At the HSE03 level, the (0001) surface of MgCoO3 [R-3] (9.0 Å film) shows a net magnetic moment μ of 0.2 μB/atom.
According to r²SCAN+rVV10+SOC, a (110)-oriented MoPt2SiGe2 surface [Pmc21] (9.9 Å film) has a DOS near EF (about ±0.2 eV) of 0.404 states/eV per atom.
According to evGW@r²SCAN, an Ir dopant on a Ta site in Ba2LaTaO6 [R-3] (1 in 4) has a calculated width of the largest electronic gap close to EF of 2.226 eV and a calculated gap between the highest occupied and lowest unoccupied levels of 1.742 eV.
At the r²SCAN level, a (0001)-oriented Nb3N2 surface [R-3c] (10.3 Å film) shows a DOS near EF (about ±0.2 eV) of 0.605 states/eV per atom.
At the GGA-PBEsol level, the (11-20) surface of RbNiInCl6 [P312] (12.7 Å film) shows a maximum local spin moment of 1.460 Bohr magnetons.
According to PET-MAD-S 1.6 (machine-learned potential), RhCu5 [P4/mmm] has a formation enthalpy of 0.0 eV per atom.
At the SOGGA11-X level, GaPS3Se [P1] shows a calculated band-gap energy of 5.1 eV.
At the HSE06 level, a Bi dopant on a S site (site 1 of 4) in CdHgSSe [Cm] (1 in 8) shows a calculated gap between the highest occupied and lowest unoccupied levels of 0.000 eV, a total spin moment per cell of 1 Bohr magnetons and a maximum local spin moment of 0.285 Bohr magnetons.